At the r²SCAN level, tetragonal TiFe$_{2}$Pt (space group P4/mmm) shows an electric field gradient V$_{zz}$ at Ti of 0.43 ×10²¹ V/m², an asymmetry parameter η of the Ti EFG tensor of 0.00, an abs(C$_{Q}$) for Ti of 2.60 MHz, a highest Ti NQR frequency of 0.557 MHz, an electric field gradient V$_{zz}$ at Fe of 3.06 ×10²¹ V/m² and an asymmetry parameter η of the Fe EFG tensor of 0.98.

According to r2SCAN+rVV10, trigonal CsSnSbI$_{6}$ (space group P312) has an electric field gradient V$_{zz}$ at Cs of -1.44 ×10²¹ V/m², an asymmetry parameter η of the Cs EFG tensor of 0.00, an abs(C$_{Q}$) for Cs of 0.120 MHz, a highest Cs NQR frequency of 0.026 MHz, an electric field gradient V$_{zz}$ at Sn of -0.54 ×10²¹ V/m² and an asymmetry parameter η of the Sn EFG tensor of 0.00.

According to r²SCAN, PdAu3In3Sn3 (space group P3m1) has an electric field gradient V$_{zz}$ at Pd of -3.80 ×10²¹ V/m², an asymmetry parameter η of the Pd EFG tensor of 0.00, an abs(C$_{Q}$) for Pd of 60.6 MHz and a highest Pd NQR frequency of 18.2 MHz.

At the r²SCAN level, tetragonal TiNiPdCu (space group I$\bar{4}$m2) shows an electric field gradient V$_{zz}$ at Ti of -0.87 ×10²¹ V/m², an asymmetry parameter η of the Ti EFG tensor of 0.00, an abs(C$_{Q}$) for Ti of 5.22 MHz, a highest Ti NQR frequency of 1.12 MHz, an electric field gradient V$_{zz}$ at Ni of 1.42 ×10²¹ V/m² and an asymmetry parameter η of the Ni EFG tensor of 0.00.